{"formula": "ZnSc12N13 (310) surface", "sg": "#87", "xc": "r²SCAN", "WF [eV]": 4.13}
{"formula": "Ir3Ga3Ge4", "sg": "Im-3m", "case": "(110) surface", "xc": "r²SCAN", "WF [eV]": 4.48}
{"formula": "argentic oxide (121) surface", "sg": "#84", "xc": "r²SCAN", "WF [eV]": 5.48}
{"formula": "tantalum monoboride (110) surface", "sg": "#141", "xc": "r²SCAN", "WF [eV]": 4.31, "measured": "TaB (Cmcm): work function 2.89 eV"}
{"formula": "Hf2NbAl (110) surface", "sg": "#63", "xc": "r²SCAN", "WF [eV]": 3.93}
{"formula": "MnNi4Al2Ge (11-20) surface", "sg": "#166", "xc": "r²SCAN", "WF [eV]": 4.71}
{"formula": "Zr5N4", "sg": "I4/m", "case": "(310) surface", "xc": "r²SCAN", "WF [eV]": 2.70}
{"formula": "W3Mo", "sg": "Pm-3n", "case": "(310) surface", "xc": "r2SCAN+rVV10", "WF [eV]": 4.55}
{"formula": "PtAu4 (231) surface", "sg": "#87", "xc": "r²SCAN", "WF [eV]": 5.24}
{"formula": "Mn2Co4AlSn (01-18) surface", "sg": "#166", "xc": "r²SCAN", "WF [eV]": 4.59}
{"formula": "TbYSe2 (10-14) surface", "sg": "#166", "xc": "r²SCAN", "WF [eV]": 2.71}
{"formula": "TaBeB (31-2) surface", "sg": "#12", "xc": "r²SCAN", "WF [eV]": 4.67}